{"compound": "LaPd2GaGe", "space_group": "P4/nmm", "method": "DFT (PBEsol)", "DOS within ~0.4 eV of E_F [states/eV per atom]": 0.673}
{"compound": "triclinic TiNb5C2N4", "space_group": "P1", "method": "r2SCAN meta-GGA", "DOS within ~0.4 eV of E_F [states/eV per atom]": 0.379}
{"compound": "Pd2Al", "space_group": "Pnma", "system": "Cd substituting for Al, 1 in 8", "method": "MS-B86bl", "DOS within ~0.4 eV of E_F [states/eV per atom]": 0.359}
{"compound": "monoclinic Ni3Al8", "space_group": "C2/m", "system": "neutral Va_{Al} (site 4 of 4), 33-atom supercell", "method": "HSE12s", "DOS within ~0.4 eV of E_F [states/eV per atom]": 0.368}
{"compound": "Sn4GeSi3", "space_group": "R3m", "system": "neutral Si vacancy (next to 3 Ge and 1 Si), 32-atom cell", "method": "DFT-LDA", "remark": "doubtful: the average over energy may be far from the value at the Fermi level itself, and can even change the other way", "DOS within ~0.4 eV of E_F [states/eV per atom]": 0.207}
{"compound": "rhombohedral Sc2Ni3Sn2", "space_group": "R3m", "system": "neutral Va_{Sc} (13-fold site), 28-atom supercell", "method": "DFT (PBEsol)", "DOS within ~0.4 eV of E_F [states/eV per atom]": 0.700}
{"compound": "tetragonal Ba2TiRuO6", "space_group": "P4/mmm", "system": "neutral Ti_{Ru}, 40-atom supercell", "method": "r2SCAN meta-GGA", "DOS within ~0.4 eV of E_F [states/eV per atom]": 0.344}
{"compound": "Mg2Y", "space_group": "I41/amd", "system": "Zr substituting for Y, 1 in 8", "method": "DFT (PBEsol)", "DOS within ~0.4 eV of E_F [states/eV per atom]": 0.995}